First-principles data

According to GGA-PBEsol, a single Pb atom adsorbed on Pd(100) has a d<sub>TS</sub>(ad–Pd), shortest, lowest-barrier hop of 2.59 angstrom, an adatom height at the transition state of the easiest hop, relative to the clean surface's outermost atom of 2.13 angstrom, a Bader partial charge at the lowest-barrier hop's transition state of 0.61 e and an absolute value of the Hirshfeld-projected spin moment on the adatom, easiest-hop TS of 0.00 μB.